Calculated properties

crystal, system, theory, remark, Ga 2p core-level shift (CLS) from the mean Ga binding energy in the pristine film [eV]
a-InGaZnO₄ obtained at a quenching rate of 3 K ps⁻¹, "Ga atom (neighbours O at 1.74, 1.76 and 1.78 Å; nearest metal Ga at 3.07 Å; 2.49 Å from the defect) at an O vacancy (charge +2; the missing O was bonded to 1 In, 1 Ga and 1 Zn; nearest metals Zn at 2.2 Å, Ga at 2.5 Å, In at 2.7 Å, Ga at 3.2 Å and In at 3.4 Å)", LAK ΔSCF on r2SCAN geometries, "not checked against measurements; a learned potential made the glass; without the cell's charged background, about 0.2 eV higher per unit of positive charge", 0.91